HfZrO4 [Pc], Mg on Hf's site next to W on Hf's site, polar orthorhombic phase, Hf and Zr in alternate (001) planes, charge -2, spin 1, about C1 symmetry, nucleus: Hf with 7 O at 2.05 to 2.25 Å, 3.53 Å from the atom with the most spin by PBEsol on HSE06 geometries -> net spin on the atom (in its Voronoi cell) 0.005 electrons